Q: What does r2SCAN give for an unsupported nanowire of diameter 0.76 nm with its axis along [001], made of platinum silicide (PtSi) (#62) (18 atoms per repeat, as Pt9Si9, 300 K, current along the wire) (remark: not checked against measurements; partly reconstructed from the ideal cut; gapped, so only thermal carriers conduct and the value is very unsure)?
A: The ballistic Landauer conductance is 0.710 G₀, the ballistic conductance per unit cross-sectional area is 0.120 ×10¹⁵ S/m², the per-area ballistic conductance ratio (G/A)/(G/A)_bulk is 0.308 and the σ/σ_bulk (same constant τ) is 0.173.

Task: estimate the r2SCAN result for an unsupported nanowire of diameter 1.64 nm with its axis along [100], made of cobalt silicide (CoSi2) (#225) (90 atoms per repeat, as Co30Si60, 300 K, current along the wire) (remark: not checked against measurements; partly reconstructed from the ideal cut; the k-mesh may miscount a channel).
Answer: ballistic Landauer conductance 6.14 G₀, ballistic conductance per unit cross-sectional area 0.225 ×10¹⁵ S/m², per-area ballistic conductance ratio (G/A)/(G/A)_bulk 0.284 and σ/σ_bulk (same constant τ) 0.0834

Q: What does PBEsol + non-self-consistent spin-orbit coupling on rescaled r2SCAN geometries give for a free-standing 0.44 nm diameter [100] nanowire of Mo (Im-3m) (3 atoms per repeat, 300 K, current along the wire) (remark: not checked against measurements; partly reconstructed from the ideal cut; run without spin, though it may be magnetic)?
A: The ballistic Landauer conductance is 2.36 G₀, the ballistic conductance per unit cross-sectional area is 1.24 ×10¹⁵ S/m², the per-area ballistic conductance ratio (G/A)/(G/A)_bulk is 0.961 and the σ/σ_bulk (same constant τ) is 0.301.

Q: What does r2SCAN give for an unsupported nanowire of diameter 1.73 nm with its axis along [111], made of Nb (#229) (37 atoms per repeat, 300 K, current along the wire) (remark: not checked against measurements; magnetic here, unlike the bulk, perhaps spuriously; functionals differ widely on its moments; its moments gain little, and may vanish with more k-points; another spin state competes; the k-mesh may miscount a channel)?
A: The ballistic Landauer conductance is 25.0 G₀, the ballistic conductance per unit cross-sectional area is 0.823 ×10¹⁵ S/m², the per-area ballistic conductance ratio (G/A)/(G/A)_bulk is 0.445, the σ/σ_bulk (same constant τ) is 0.242 and the fraction of the ballistic conductance carried by the more conductive spin channel is 50 %.

Q: What does PBEsol + non-self-consistent spin-orbit coupling on rescaled r2SCAN geometries give for an unsupported nanowire of diameter 0.62 nm with its axis along [100], made of niobium arsenide (NbAs) (#109) (6 atoms per repeat, as Nb3As3, 300 K, current along the wire) (remark: not checked against measurements)?
A: The conductance in the ballistic limit (Fermi energy shifted by -0.2 eV) is 4.96 G₀, the conductance in the ballistic limit (Fermi energy shifted by -0.1 eV) is 4.65 G₀, the conductance in the ballistic limit (Fermi energy shifted by +0.1 eV) is 4.96 G₀ and the conductance in the ballistic limit (Fermi energy shifted by +0.2 eV) is 4.52 G₀.

Task: estimate the RPBE on rescaled r2SCAN geometries result for an unsupported nanowire of diameter 0.65 nm with its axis along [100], made of Ir (#225) (9 atoms per repeat, 300 K, current along the wire) (remark: not checked against measurements; functionals differ widely on its moments; its moments gain little, and may vanish with more k-points).
Answer: ballistic Landauer conductance 3.51 G₀, ballistic conductance per unit cross-sectional area 0.799 ×10¹⁵ S/m², per-area ballistic conductance ratio (G/A)/(G/A)_bulk 0.398, σ/σ_bulk (same constant τ) 0.141 and G↑/(G↑ + G↓) in the ballistic limit (↑ = majority spin) 48 %

Task: estimate the PBEsol + non-self-consistent spin-orbit coupling on rescaled r2SCAN geometries result for an unsupported nanowire of diameter 0.59 nm with its axis along [100], made of rhodium silicide (RhSi) (#198) (10 atoms per repeat, as Rh5Si5, 300 K, current along the wire) (remark: not checked against measurements; partly reconstructed from the ideal cut).
Answer: ballistic Landauer conductance 1.00 G₀, ballistic conductance per unit cross-sectional area 0.284 ×10¹⁵ S/m², per-area ballistic conductance ratio (G/A)/(G/A)_bulk 2.97 and σ/σ_bulk (same constant τ) 6.29

Q: What does PBEsol on rescaled r2SCAN geometries give for an unsupported nanowire of diameter 0.44 nm with its axis along [10-10], made of molybdenum phosphide (MoP) (#187) (6 atoms per repeat, as Mo3P3, 300 K, current along the wire) (remark: not checked against measurements; partly reconstructed from the ideal cut; very sensitive to the Fermi level)?
A: The ballistic Landauer conductance is 1.08 G₀, the ballistic conductance per unit cross-sectional area is 0.550 ×10¹⁵ S/m², the per-area ballistic conductance ratio (G/A)/(G/A)_bulk is 0.888, the σ/σ_bulk (same constant τ) is 0.479 and the G↑/(G↑ + G↓) in the ballistic limit (↑ = majority spin) is 94 %.